First-principles data

N on O's site near the interface of amorphous HfO2 on amorphous InGaZn4O7, 1.7 Å into the amorphous HfO2 from interface 2, at a site bonded to 3 Hf by HSE06 (remark: one site in one model; one charge is only metastable; this method missed its lab check; includes rebonding) => vertical level above valence band of amorphous InGaZn4O7 (charge 0 to +1) 0.22 eV, relaxation energy after the vertical transition (charge 0 to +1) 2.37 eV, mass-weighted displacement ΔQ between the charge states (+1/0) 8.5 amu^½ Å